First-principles data

Crystal & System & Method & Remark & Migration barrier (along [0-11]) [eV] & Activation energy of diffusion, formation plus migration (along [0-11], stoichiometric crystal at 300 °C) [eV] & Migration barrier counted from the lowest metastable state on its path (along [0-11]) [eV] \\
\hline
isolated Ca adatom on C15-type Al$_{2}$Ca(311) with Ca termination & ideal bulk truncation, energetically most favorable termination & RPBE & the same calculation in r2SCAN missed its lab check on pure metals' adatoms; this ideal face wouldn't be stable in equilibrium & 0.87 & 1.07 & 0.70 \\